Calculated properties

According to HSE12s, Pt4Ni6LiAu [I4/mmm] (remark: doubtful) has an average volume per atom of 14.0 A^3/atom.

At the HSE06 hybrid DFT level, HfW [Fd-3m] shows an average volume per atom of 18.2 A^3/atom.

At the GGA-PBEsol level, Ti2SiC [R3m] shows an average volume per atom of 12.6 A^3/atom.

According to AM05, Heusler Co2FeSi has an average volume per atom of 10.6 A^3/atom.

At the MS0 level, MgSeO4 [I-4] (+1.5% biaxial strain in the (001) plane) shows an average volume per atom of 18.7 A^3/atom.

At the PET-OMat-S (machine-learned potential) level, Ta3Nb2CN4 [P-6m2] shows an average volume per atom of 11.1 A^3/atom.

At the GGA-PBEsol level, Al2CF2 [P-3m1] shows an average volume per atom of 11.3 A^3/atom.

At the DFT-LDA level, Sr2ScAlO6 [Fm-3m] shows an average volume per atom of 11.7 A^3/atom.

According to OFR2, RuAl2 [Fm-3m] has an average volume per atom of 16.4 A^3/atom.

According to HSE06 hybrid DFT, ordered K1.5Na0.5N2I [Cm] has an average volume per atom of 29.2 A^3/atom.

At the GGA-PBEsol level, LuTiNO2 [I212121] shows an average volume per atom of 11.1 A^3/atom.

According to r2SCAN meta-GGA, SrCa2NSb [P4/mmm] has an average volume per atom of 24.7 A^3/atom.